compound & space group & system & functional & remark & density of states N(E) averaged over approximately E$_F$ ± 0.4 eV [states/eV per atom] \\
\hline
Mo3 S7 Ta1 Te1 & P3m1, trigonal & neutral molybdenum vacancy (site 3 of 3), 36 atoms/cell & r2SCAN+rVV10 & doubtful: the average over energy may be far from the value at the Fermi level itself, and can even change the other way & 0.355 \\
intermetallic Pd$_3$In & Pm$\bar{3}$m, cubic & beryllium-for-indium substitution, 1 of 8 replaced & r2SCAN & - & 0.724 \\